Within ωB97M-V/SMD//B3LYP-D4, the transition state in the aqueous oxidation of the Ge-H bond of Ge(SiH3)3-H (a cluster model of SiGe) by H2SO5 (3 further explicit waters, etchant at 1 mol/L, its parts already together, one-step oxidation; at this point: Ge-O forms, H-O forms, Ge-H breaks, O-O breaks and 2 H transfers) (remark: probably too high, as this functional overestimates saddles with a long O-O bond) is found to have a Wiberg bond index (WBI) for the Ge-H bond to the departing group of 0.70, an IAO charge on the central Ge atom of -0.09 e, an IAO charge q(H) of the leaving atom of 0.03 e and a WBI of the forming Ge–O bond of 0.10.

Within rev-vdW-DF2, CH₃C(CH₃)NH adsorbed on HfN(100) exposing both Hf and N atoms is found to have a ZPE change on adsorption of -0.04 eV, a net adsorbate charge (Bader partitioning of the electron density) of -1.15 e, a work-function difference between the surface with and without the adsorbate, one adsorbate per 1.03 nm² of 0.30 eV and a highest harmonic vibrational frequency of the adsorbate of 3292 cm⁻¹.

Within G0W0@ωB97X-D3(BJ)//ωB97X-D3(BJ), gaseous PtO2 (name: platinum dioxide) (remark: not checked against measurements) is found to have an ionisation energy of occupied level 1, counted from the highest, degenerate levels grouped of 11.3 eV, an ionisation energy of occupied level 2, counted from the highest, degenerate levels grouped of 13.3 eV, an ionisation energy of occupied level 3, counted from the highest, degenerate levels grouped of 13.3 eV, an ionisation energy of occupied level 4, counted from the highest, degenerate levels grouped of 13.5 eV, an ionisation energy of occupied level 5, counted from the highest, degenerate levels grouped of 16.6 eV and an ionisation energy of occupied level 6, counted from the highest, degenerate levels grouped of 17.6 eV.

Within PBEsol on r2SCAN+rVV10 geometries, a shorted metal/AlN/metal structure ((0001)-oriented wurtzite film, Ru(0001) electrodes) (8 cation planes thick, hcp Ru strained to fit the film, abrupt single-domain model, with 2/3 N added for each outermost cation at its top interface, polarized away from the top interface) (remark: not checked against measurements; includes any change in the interface's reconstruction) is found to have a nitrogen addition energy measured from the stoichiometric interface, with an uncorrected N₂ reference at 0 K of 0.23 eV per N added.

ML MoS₂ atop polar ML CuInP₂Se₆ (2×2 on 1×1 cells, the polar layer strained to fit, the polar layer's dipole towards MoS2, which lies on its side with the Cu) was studied in optB86b-vdW (remark: not checked against measurements; sensitive to the choice of valence shells), where its interlayer E_bind equals 21.97 meV Å⁻² and its vertical separation between the closest atomic planes of neighboring layers equals 3.280 Å.

Within HSE06 on r2SCAN geometries, the recoil ejection of Hf from the surface of reconstructed clean m-HfO₂(001) surface, subsequently with S substituted for O at 2.8 nm⁻² (kick along the outward normal to the Hf atom, which has 4 Hf-O and 2 Hf-S bonds to the surface and lies 1.16 Å below the highest atom, 1.06 nm² cell at 0 K) (remark: not checked against measurements) is found to have a neutral Hf removal energy at frozen geometry of 21.95 eV.

an additional C atom in a-Ru₇₂B₂₈ (mean over cells, at the highest saddle of the easiest endless path) was studied in r2SCAN (remark: a learned potential made the glass), where its closest host-atom distance from C equals 1.89 Å and its number of nearest neighbours of C equals 4.7.

An In atom (bonded to 5 O at 2.05 to 2.41 Å) in a-InGaO (In:Ga = 2:1) (defect-free, quenched sample 3) was studied in HSE06 on r2SCAN geometries (remark: such values missed their lab check, which had only other elements; a learned potential made the glass), where its QCC C_Q for In-115 equals -358 MHz.

Within PBEsol, diffusion of the pair of substitutional W and a vacancy on Si sites along the (011) twin boundary in MnP-type NiSi (remark: not checked against measurements; a path might leave an antisite behind) is found to have a migration barrier along [100] of 1.87 eV, a migration barrier along [011̄] of 1.87 eV, an excess migration barrier over bulk for the easiest direction of 0.50 eV and a migration barrier in the easiest direction minus the bulk's, plus the segregation energy of -0.24 eV.

Within RPBE ΔSCF on r2SCAN+rVV10 geometries, a Si atom (in C4H12N2Si; bonded to 2 N, and to O and Ir of the surface) of reacted SiH2(NMe2)2 (split into C4H12N2Si (on Ir and O), H (on O) and H (on Ir)) on (111) surface of iridium with 25% of its fcc hollows occupied by oxygen in a 2×2 superstructure (coverage 0.98 per nm²) (remark: its lab check passed, but had no case like this; other products may be lower) is found to have an E_B(Si 2p3/2) (E_F = 0, calibrated to one experimental line) of 100.82 eV.

Within HSE06, Ga on Mg's site next to Ga on Mg's site in MgO (space group Fm-3m) (charge -1, spin 1/2, about C2h symmetry, nucleus: O with 4 Mg at 1.90 to 2.12 Å and 1 Ga at 2.13 Å, 2.13 Å from the atom with the most spin, mean of 2 alike) (remark: this charge is never the stable one) is found to have a site-projected net spin of p character (PAW sphere) of 0.032 electrons.

a ferroelectric Pca2_1 ZrO₂(111) film sandwiched between Ru(0001) electrodes under short-circuit conditions (6 cation planes thick, hcp Ru strained to fit the film, abrupt single-domain model, polarization counted from cubic fluorite, with 1/2 O added and 1/2 H added for each outermost cation at its top interface, at the top electrode) was studied in LDA on r2SCAN+rVV10 geometries (remark: the same calculation in r2SCAN+rVV10 missed its lab check; includes any change in the interface's bonding), where its n-type SBH difference between polarization states (away from minus toward the electrode) equals -0.31 eV.

Within r2SCAN+rVV10//rev-vdW-DF2, Al(CH3)2Cl adsorbed on Al-terminated γ-TiAl(110) precovered with 8.8 CH3 per nm² (1.37 nm² cell) (remark: the same calculation in rev-vdW-DF2 missed its lab check on clean surfaces; the surface itself rearranges; the layer rearranges into a lower form than its reference; an adsorbed state may be short-lived; the layer has a lower arrangement that the search missed; the search may have missed a lower arrangement of the layer; may include a further rebuilding of the surface; the layer is metastable; the slab's lower magnetic state isn't used) is found to have an adsorption energy E_ads (negative = bound) of -0.54 eV.

S_{O} in ZnO (zinc(II) oxide) (charge +1, spin 1/2, about C1 symmetry, nucleus: O with 4 Zn at 1.94 to 2.00 Å, 3.27 Å from the atom with the most spin, mean of 2 alike) was studied in DD-PBE0 on HSE06 geometries (remark: this charge is never the stable one; not fully relaxed; probably depends on the cell's size; sensitive to the k-mesh), where its isotropic hyperfine interaction with the oxygen-17 nucleus equals -7.66 MHz, its ¹⁷O anisotropic HFCC A_aniso (A∥ = A_iso + 2A_aniso) equals -13.7 MHz, its oxygen-17 quadrupole coupling constant (QCC) equals -1.06 MHz and its N↑ − N↓ in the atom's Voronoi cell equals 0.080 electrons.

a short-circuited CoSi₂(001)/Hf₀.₅Zr₀.₅O₂(001)/CoSi₂(001) capacitor with a ferroelectric Pca2_1 film and Si-terminated electrodes (8 cation planes thick, ordered alloy, fluorite-type CoSi2 strained to fit the film, abrupt single-domain model, polarization counted from cubic fluorite, with 1/2 O removed and 1/2 F added for each outermost cation at its top interface, polarized toward the top interface, at the interface that the polarization points away from) was studied in r2SCAN+rVV10 (remark: not checked against measurements; the electrode is strained by up to 5.1%), where its surface density of contacts between the film's Hf and the electrode's Si equals 11.4 per nm², its shortest distance from a film hafnium atom to an electrode silicon atom equals 3.22 Å and its average contact length d_avg from hafnium in the film to silicon in the electrode equals 3.33 Å.

a P vacancy near the interface between HfO₂ and In-terminated InP(001) (2.0 Å into the InP from interface 2, the lower cation-terminated (001) face of InP against HfO2, at a site bonded to 4 In) was studied in r2SCAN (remark: one site in one model; includes a wider rearrangement of the stack; the same calculation in HSE06 missed its lab check), where its effective U for charge state +1 equals 0.90 eV, its effective U for charge state 0 equals 0.06 eV and its effective U for charge state -1 equals 0.50 eV.